germanium selenide (space group Pca21, no. 29) by r2SCAN+D4 -> energy of formation -0.2 eV per atom [experimental value: GeSe (Pnma): formation enthalpy = -50.3 kJ/mol (298.15 K)]
ScTiSb (space group P-62m, no. 189) by r2SCAN+rVV10 -> energy of formation -0.8 eV per atom
Nb8Ga3N4 (space group P-6m2) by DFT-r2SCAN -> energy of formation -0.8 eV per atom
Cu3GaAl10O18 (space group C2/m, no. 12) by DFT-r2SCAN -> energy of formation -2.8 eV per atom